{"formula": "B1 In2 La1 Ni2", "sg": "P4/mmm, tetragonal", "xc": "PET-OMat-S (machine-learned potential)", "arithmetic mean of the Voigt and Reuss shear moduli [GPa]": 50.99, "Hill Young's modulus E_H [GPa]": 130.8, "single-crystal elastic constant C11 [GPa]": 182.5, "single-crystal elastic constant C12 [GPa]": 62.36, "single-crystal elastic constant C13 [GPa]": 67.29, "single-crystal elastic constant C33 [GPa]": 148.0}
{"formula": "Sb2 Si2 Ta1 V1", "sg": "P4mm, tetragonal", "xc": "PET-OMat-S (machine-learned potential)", "arithmetic mean of the Voigt and Reuss shear moduli [GPa]": 99.47, "Hill Young's modulus E_H [GPa]": 240.1, "single-crystal elastic constant C11 [GPa]": 244.2, "single-crystal elastic constant C12 [GPa]": 104.5, "single-crystal elastic constant C13 [GPa]": 68.15, "single-crystal elastic constant C33 [GPa]": 260.2}
{"formula": "K2CaCdP2", "sg": "P-4m2", "xc": "PET-OMat-S (machine-learned potential)", "arithmetic mean of the Voigt and Reuss shear moduli [GPa]": 16.27, "Hill Young's modulus E_H [GPa]": 40.71, "single-crystal elastic constant C11 [GPa]": 56.46, "single-crystal elastic constant C12 [GPa]": 12.98, "single-crystal elastic constant C13 [GPa]": 15.90, "single-crystal elastic constant C33 [GPa]": 43.72}
{"formula": "Cu2 Hf1 Zn1", "sg": "Fm-3m, cubic", "xc": "PET-OMAD-S (machine-learned potential)", "arithmetic mean of the Voigt and Reuss shear moduli [GPa]": 36.08, "Hill Young's modulus E_H [GPa]": 99.27, "single-crystal elastic constant C11 [GPa]": 157.7, "single-crystal elastic constant C12 [GPa]": 121.0, "single-crystal elastic constant C44 [GPa]": 56.58, "Poisson's ratio from the Hill-averaged bulk and shear moduli": 0.376}
{"formula": "CoNi2IrAl4", "sg": "Pmmm", "xc": "SevenNet-l3i5 (machine-learned potential)", "arithmetic mean of the Voigt and Reuss shear moduli [GPa]": 56.85, "Hill Young's modulus E_H [GPa]": 154.4, "Poisson's ratio from the Hill-averaged bulk and shear moduli": 0.358, "polycrystalline longitudinal sound velocity [km s⁻¹]": 5.707, "polycrystalline shear wave velocity [km s⁻¹]": 2.681, "Debye temperature from elastic wave velocities [K]": 387.1}
{"formula": "C1 N4 Ta2 Ti3", "sg": "P3m1, trigonal", "xc": "MACE-MPA-0 (machine-learned potential)", "arithmetic mean of the Voigt and Reuss shear moduli [GPa]": 88.20, "Hill Young's modulus E_H [GPa]": 241.8, "single-crystal elastic constant C11 [GPa]": 567.3, "single-crystal elastic constant C12 [GPa]": 216.7, "single-crystal elastic constant C13 [GPa]": 144.8, "single-crystal elastic constant C33 [GPa]": 653.1}
{"formula": "I1 Li4 N1", "sg": "R-3m, rhombohedral", "xc": "PET-MAD-S 1.6 (machine-learned potential)", "arithmetic mean of the Voigt and Reuss shear moduli [GPa]": 23.00, "Hill Young's modulus E_H [GPa]": 57.10, "single-crystal elastic constant C11 [GPa]": 69.37, "single-crystal elastic constant C12 [GPa]": 28.97, "single-crystal elastic constant C13 [GPa]": 16.91, "single-crystal elastic constant C33 [GPa]": 67.67}
{"formula": "B1 YAs", "xc": "DFT (PBEsol)", "arithmetic mean of the Voigt and Reuss shear moduli [GPa]": 54.94, "Hill Young's modulus E_H [GPa]": 134.9, "single-crystal elastic constant C11 [GPa]": 199.9, "single-crystal elastic constant C12 [GPa]": 23.90, "single-crystal elastic constant C44 [GPa]": 39.69, "largest normal-mode wavenumber at the simulation cell's Brillouin-zone center [cm⁻¹]": 202.2}